First-principles data

r2SCAN predicts that ZnNd$_2$BaO$_5$ [I4/mcm] (absolute temperature 300 K) has a frequency ω at which the normalized cumulative κ$_L$ reaches 50% of 55 cm^-1 and a frequency ω at which the normalized cumulative κ$_L$ reaches 90% of 209 cm^-1.